Computed values

rhombohedral YBiI6 (yttrium bismuth iodide) [R3] by PET-OMat-S (machine-learned potential) (remark: doubtful: it includes the strain energy of another functional's geometry) -> enthalpy of formation -1.09 eV/atom
NbWReS6 [Cm] by PBE+D3(BJ) -> enthalpy of formation -1.00 eV/atom
orthorhombic InPbI3 (indium lead iodide) [Cmcm] by PET-OMAD-S (machine-learned potential) -> enthalpy of formation -0.67 eV/atom
monoclinic Ge2SiP3 [Cm] by r²SCAN+rVV10 (remark: doubtful: it includes the strain energy of another functional's geometry) -> enthalpy of formation -0.04 eV/atom
tetragonal MgY2Sb2 (magnesium yttrium antimonide) [P4/mbm] by r²SCAN+rVV10 (remark: doubtful: it includes the strain energy of another functional's geometry) -> enthalpy of formation -0.99 eV/atom
TiSnS4 [P2/m] by PBE+D3(BJ) -> enthalpy of formation -0.89 eV/atom
triclinic ordered Ta0.5Nb1.5O5 [P1] by MACE-MPA-0 (machine-learned potential) -> enthalpy of formation -2.79 eV/atom
trigonal intermetallic FeCo2 [P-3m1] by optB88-vdW (remark: doubtful: it includes the strain energy of another functional's geometry) -> enthalpy of formation 0.05 eV/atom
tetragonal intermetallic Fe2CoNi [P4/mmm] by PET-OMat-S (machine-learned potential) -> enthalpy of formation 0.01 eV/atom
Hf2Sn2S5Se3 [Pm] by DFT (LDA) (remark: doubtful: it includes the strain energy of another functional's geometry) -> enthalpy of formation -0.94 eV/atom
monoclinic ordered NiSi0.75Ge0.25 [Pm] by PET-OMat-S (machine-learned potential) -> enthalpy of formation -0.42 eV/atom
Ta6C2N [P312] by DFT-PBEsol (remark: doubtful: it includes the strain energy of another functional's geometry) -> enthalpy of formation -0.84 eV/atom